Computed values

Rh3Cu [C2/m], neutral O interstitial, 32-atom cell by DFT (PBEsol) → density of states within about 0.4 eV of the Fermi energy 1.314 states/eV per atom
θ-TaN [P-6m2], Ni substituting for Ta, 1 in 18 by hybrid DFT (HSE06) → density of states within about 0.4 eV of the Fermi energy 0.093 states/eV per atom
Pt$_5$CrP [No. 123] by r2SCAN+rVV10 → density of states within about 0.4 eV of the Fermi energy 0.662 states/eV per atom, spin polarization around the Fermi energy 63.69 %, highest spin magnetic moment among all atomic sites 3.421 μ_B
Pd3In [Pm-3m], Au substituting for In, 1 in 8 by hybrid DFT (HSE06) → density of states within about 0.4 eV of the Fermi energy 0.501 states/eV per atom
AlCu$_5$Pt$_4$ [No. 2], cadmium atom occupying a copper lattice site (next to 2 Al, 6 Cu and 4 Pt), substitution level 1/15 by DFT (r2SCAN) → density of states within about 0.4 eV of the Fermi energy 0.326 states/eV per atom
Ir$_4$MgSr$_2$Ge$_3$ [No. 115], zinc atom occupying a magnesium lattice site, substitution level 1/4 by DFT (PBEsol) → density of states within about 0.4 eV of the Fermi energy 0.380 states/eV per atom
Sc2PAs [R-3m], neutral P vacancy, 28-atom cell by DFT (PBEsol) → density of states within about 0.4 eV of the Fermi energy 0.260 states/eV per atom
Rh$_2$IrHf [No. 123], neutral hafnium vacancy, cell size N$_{atoms}$ = 32 by DFT-LDA → density of states within about 0.4 eV of the Fermi energy 0.916 states/eV per atom
Y8CuSe7 [I4/mmm], P substituting for Se (site 2 of 2), 1 in 14 by r2SCAN+SOC → density of states within about 0.4 eV of the Fermi energy 0.418 states/eV per atom
GaZr$_4$C$_2$ [No. 63], neutral zirconium vacancy (4-fold site), cell size N$_{atoms}$ = 42 by DFT (r2SCAN) → density of states within about 0.4 eV of the Fermi energy 0.484 states/eV per atom
HfY$_2$CaP$_4$ [No. 10], neutral hafnium-on-yttrium antisite (site 1 of 2), cell size N$_{atoms}$ = 32 by r2SCAN+SOC → density of states within about 0.4 eV of the Fermi energy 0.132 states/eV per atom
Sc3C2Sb [P63/mmc], W substituting for Sc (3-fold site), 1 in 18 by optB88-vdW (remark: doubtful: the cells may differ in a second way, such as a distortion that only some of them made, so their differences needn't come from the stated change) → density of states within about 0.4 eV of the Fermi energy 0.332 states/eV per atom
La3Ga3Al [P-1], neutral La vacancy (next to 7 Ga and 4 La), 28-atom cell by DFT (PBEsol) → density of states within about 0.4 eV of the Fermi energy 0.699 states/eV per atom
PdTi$_2$Hf$_4$Sb [No. 6] by DFT-LDA → density of states within about 0.4 eV of the Fermi energy 0.962 states/eV per atom, E$_{mix}$ (ref. Ti$_6$PdSb and Hf$_6$PdSb, both Pm$\bar{3}$) 17.16 meV per atom
Ti6Rh7Al16 [Fm-3m], Cu substituting for Rh (site 1 of 2), 1 in 7 by DFT (PBEsol) → density of states within about 0.4 eV of the Fermi energy 0.445 states/eV per atom
Ni$_4$BaO$_8$ [No. 166] by DFT (PBEsol) → density of states within about 0.4 eV of the Fermi energy 0.662 states/eV per atom, spin polarization around the Fermi energy 54.07 %, highest spin magnetic moment among all atomic sites 0.723 μ_B